DFT results

scandium cobalt carbide Sc3CoC4 (space group No. 71), (100) facet, 5.1 Å thin film | DFT-r2SCAN | vacuum work function: 3.95 eV
rubidium manganese telluride RbMnTe2 (space group No. 119), (100) facet, 8.6 Å thin film | AM05 | vacuum work function: 3.73 eV
magnesium nickel phosphide MgNi2P (space group No. 62), (100) facet, 16.0 Å thin film | DFT-r2SCAN | vacuum work function: 3.43 eV
B1 SnC, (001) facet, 11.9 Å thin film | DFT-PBEsol | vacuum work function: 4.26 eV
orthorhombic InS (space group Pnnm), (010) surface, 10.7 Å film | DFT-HSE06 (remark: doubtful: the k-mesh, or the interpolation on it, may be too coarse) | vacuum work function: 4.23 eV
L12-ordered Fe3Pt, (111) facet, 8.5 Å thin film | DFT-PBE | vacuum work function: 4.57 eV
Sn2AsPCl2 (space group No. 6), nanosheet, 3-layer stack | DFT (LDA) (remark: doubtful) | vacuum work function: 4.52 eV
hafnium nickel silicide HfNiSi2 (space group No. 31), (100) facet, 7.7 Å thin film | DFT-PBEsol | vacuum work function: 4.07 eV
NaTl-type LiZn (space group Fd-3m), (111) surface, 17.8 Å film | PBE+D3(BJ) | vacuum work function: 2.80 eV
Sb2Te3, phosphorus incorporated on the tellurium sublattice (3-fold site) in a sheet, doped with 16.7% phosphorus | AM05 (remark: doubtful) | vacuum work function: 4.97 eV
Sr2NiMoO6 (space group I4/m), (100) surface, 8.4 Å film | DFT-PBE (remark: not the ground state) | vacuum work function: 4.89 eV
WMoN (space group P2/m), (110) surface, 7.4 Å film | DFT-PBE | vacuum work function: 4.04 eV